Computed values

PBE+D3 predicts that NbInCa2O6 [No. 14] has a heat of formation of -2.70 eV/atom.